Computed values

Calculations on the gas-phase ligand exchange Rh(EtCp)(cod) + AlCl3 → Rh(cod)Cl + Al(EtCp)Cl2 (cod: 1,5-cyclooctadiene) with transition-state theory with Eckart tunneling on ωB97M-V//ωB97X-D3(BJ) (remark: not checked against measurements; in ωB97M-V at 300 °C it's limited by the products' separation, so only an upper bound; overstated, as the saddle lies below the reactants) yield a decadic logarithm of the reaction rate constant in cm³ per molecule per second at 100 °C in the high-pressure limit of -26.2, a decadic logarithm of the reaction rate constant in cm³ per molecule per second at 200 °C in the high-pressure limit of -22.3, a decadic logarithm of the reaction rate constant in cm³ per molecule per second at 300 °C in the high-pressure limit of -19.7 and a decadic logarithm of the reaction rate constant in cm³ per molecule per second at 400 °C in the high-pressure limit of -18.0.
With transition-state theory with Eckart tunneling on r²SCAN-D4//ωB97X-D3(BJ), we obtain for the gas-phase conversion of Ta(CH₃O)₂I₃ to Ta(CH₃O)₃I₂ via protonolysis by CH₃OH with release of HI (remark: the same calculation in ωB97M-V missed its lab check on rates; overstated, as the saddle lies below the reactants) a decadic logarithm of the reaction rate constant in cm³ per molecule per second at 100 °C in the high-pressure limit of -14.4, a decadic logarithm of the reaction rate constant in cm³ per molecule per second at 200 °C in the high-pressure limit of -14.5, a decadic logarithm of the reaction rate constant in cm³ per molecule per second at 300 °C in the high-pressure limit of -14.5 and a decadic logarithm of the reaction rate constant in cm³ per molecule per second at 400 °C in the high-pressure limit of -14.5.
Calculations on the abstraction Zn(C₂H₅)₂(g) + CH₃(g) → Zn(C₂H₄)(C₂H₅)(g) + CH₄(g) with transition-state theory with Eckart tunneling on CCSD(T)//ωB97X-D3(BJ) (remark: this method's rates of abstraction were about tenfold off measurements; its basis overbinds saddles with such heavy atoms, so the barrier is probably too low) yield a decadic logarithm of the reaction rate constant in cm³ per molecule per second at 100 °C in the high-pressure limit of -18.4, a decadic logarithm of the reaction rate constant in cm³ per molecule per second at 200 °C in the high-pressure limit of -17.4, a decadic logarithm of the reaction rate constant in cm³ per molecule per second at 300 °C in the high-pressure limit of -16.6 and a decadic logarithm of the reaction rate constant in cm³ per molecule per second at 400 °C in the high-pressure limit of -16.0.
With transition-state theory with Eckart tunneling on ωB97M-V//ωB97X-D3(BJ), we obtain for the gas-phase addition RuO4 + SiCl(CH3)3 → RuO3(Si(CH3)3(O))Cl (remark: not checked against measurements; may be far slower at low pressure) a decadic logarithm of the reaction rate constant in cm³ per molecule per second at 100 °C in the high-pressure limit of -34.5, a decadic logarithm of the reaction rate constant in cm³ per molecule per second at 200 °C in the high-pressure limit of -30.3, a decadic logarithm of the reaction rate constant in cm³ per molecule per second at 300 °C in the high-pressure limit of -27.4 and a decadic logarithm of the reaction rate constant in cm³ per molecule per second at 400 °C in the high-pressure limit of -25.4.
Calculations on the gas-phase protolysis TiCpCl3 + HBr → TiCpBrCl2 + HCl with transition-state theory with Eckart tunneling on ωB97M-V//ωB97X-D3(BJ) (remark: this method missed its lab check on rates) yield a decadic logarithm of the reaction rate constant in cm³ per molecule per second at 100 °C in the high-pressure limit of -23.1, a decadic logarithm of the reaction rate constant in cm³ per molecule per second at 200 °C in the high-pressure limit of -21.3, a decadic logarithm of the reaction rate constant in cm³ per molecule per second at 300 °C in the high-pressure limit of -20.0 and a decadic logarithm of the reaction rate constant in cm³ per molecule per second at 400 °C in the high-pressure limit of -19.1.
Calculations on the gas-phase insertion TaH3Cp2 + GeH2 → TaH2(GeH3)Cp2 with transition-state theory with Eckart tunneling on ωB97M-V//ωB97X-D3(BJ) (remark: this method missed its lab check on rates; in ωB97M-V at 300 °C it's limited by collisions, so only an upper bound; overstated, as the saddle lies below the reactants; may be far slower at low pressure) yield a decadic logarithm of the reaction rate constant in cm³ per molecule per second at 100 °C in the high-pressure limit of -9.5, a decadic logarithm of the reaction rate constant in cm³ per molecule per second at 200 °C in the high-pressure limit of -9.5, a decadic logarithm of the reaction rate constant in cm³ per molecule per second at 300 °C in the high-pressure limit of -9.5 and a decadic logarithm of the reaction rate constant in cm³ per molecule per second at 400 °C in the high-pressure limit of -9.4.
Calculations on the vapor-phase protolysis CpRh(CH2=CH2)2 + HBr → Rh(C₂H₄)₂Br + CpH with transition-state theory with Eckart tunneling on r²SCAN-D4//ωB97X-D3(BJ) (remark: the same calculation in ωB97M-V missed its lab check on rates) yield a decadic logarithm of the reaction rate constant in cm³ per molecule per second at 100 °C in the high-pressure limit of -22.6, a decadic logarithm of the reaction rate constant in cm³ per molecule per second at 200 °C in the high-pressure limit of -20.7, a decadic logarithm of the reaction rate constant in cm³ per molecule per second at 300 °C in the high-pressure limit of -19.5 and a decadic logarithm of the reaction rate constant in cm³ per molecule per second at 400 °C in the high-pressure limit of -18.6.
Calculations on the gas-phase conversion of NbCl₅ to Nb(PH₂)Cl₄ via protonolysis by PH₃ with release of HCl with transition-state theory with Eckart tunneling on CCSD(T)//ωB97X-D3(BJ) (remark: the same calculation in ωB97M-V missed its lab check on rates; its basis overbinds saddles with such heavy atoms, so the barrier is probably too low) yield a decadic logarithm of the reaction rate constant in cm³ per molecule per second at 100 °C in the high-pressure limit of -25.6, a decadic logarithm of the reaction rate constant in cm³ per molecule per second at 200 °C in the high-pressure limit of -23.0, a decadic logarithm of the reaction rate constant in cm³ per molecule per second at 300 °C in the high-pressure limit of -21.3 and a decadic logarithm of the reaction rate constant in cm³ per molecule per second at 400 °C in the high-pressure limit of -20.0.